Calculated properties

AM05 run on Ba₂NbMoO₆ (space group Fm3̄m), external pressure of 20 GPa (remark: not the ground state) finished: magnetic moment = 0.00 μB per atom